At the Boltzmann equation in r2SCAN, with Al's mass set to 69.7 level, AlRa<sub>3</sub>N<sub>3</sub> (space group P6<sub>3</sub>/m) (temperature: 300, mass of: Al, mass: 69.7) (remark: without scattering by electrons) shows a κ<sub>l</sub>,b (300 K, BTE, r2SCAN, mass substitution on one element) of 1.52 W/m·K and a κ<sub>L</sub> along c at 300 K (r2SCAN BTE, mass of one atomic species changed) of 3.37 W/m·K.
According to Boltzmann equation in r2SCAN+rVV10, with Ba's mass set to 173, Ba2Pr3As4Br (space group R-3m) (temperature: 300, mass of: Ba, mass: 173.0) (remark: without scattering by electrons) has a κ<sub>l</sub>,b (300 K, BTE, r2SCAN, mass substitution on one element) of 4.24 W/m·K and a κ<sub>L</sub> along c at 300 K (r2SCAN BTE, mass of one atomic species changed) of 2.05 W/m·K.
At the Boltzmann equation in r2SCAN, with S's mass set to 79 level, Gd<sub>3</sub>PS<sub>3</sub> (space group Pm-3m) (temperature: 300, mass of: S, mass: 79.0) (remark: without scattering by spins) shows a κ<sub>l</sub>,b (300 K, BTE, r2SCAN, mass substitution on one element) of 5.71 W/m·K and a κ<sub>L</sub> along c at 300 K (r2SCAN BTE, mass of one atomic species changed) of 5.71 W/m·K.
According to Boltzmann equation in r2SCAN, with S's mass set to 79, CeTa3S6 (space group P6322) (temperature: 300, mass of: S, mass: 79.0) (remark: without scattering by spins) has a κ<sub>l</sub>,b (300 K, BTE, r2SCAN, mass substitution on one element) of 8.71 W/m·K and a κ<sub>L</sub> along c at 300 K (r2SCAN BTE, mass of one atomic species changed) of 3.13 W/m·K.
At the Boltzmann equation in r2SCAN, with Cr's mass set to 27 level, orthorhombic chromium orthovanadate (space group Cmcm) (temperature: 300, mass of: Cr, mass: 27.0) (remark: without scattering by spins) shows a κ<sub>l</sub>,b (300 K, BTE, r2SCAN, mass substitution on one element) of 28.70 W/m·K and a κ<sub>L</sub> along c at 300 K (r2SCAN BTE, mass of one atomic species changed) of 32.13 W/m·K.
At the Boltzmann equation in r2SCAN, with Ir's mass set to 114.8 level, IrGaTeO<sub>6</sub> (space group P4<sub>2</sub>nm) (temperature: 300, mass of: Ir, mass: 114.8) (remark: without scattering by electrons) shows a κ<sub>l</sub>,b (300 K, BTE, r2SCAN, mass substitution on one element) of 21.03 W/m·K and a κ<sub>L</sub> along c at 300 K (r2SCAN BTE, mass of one atomic species changed) of 27.46 W/m·K.
At the Boltzmann equation in r2SCAN, with Pt's mass set to 47.9 level, BiMnPtO5 (space group Pbam) (temperature: 300, mass of: Pt, mass: 47.9) (remark: without scattering by spins) shows a κ<sub>l</sub>,b (300 K, BTE, r2SCAN, mass substitution on one element) of 3.86 W/m·K and a κ<sub>L</sub> along c at 300 K (r2SCAN BTE, mass of one atomic species changed) of 4.50 W/m·K.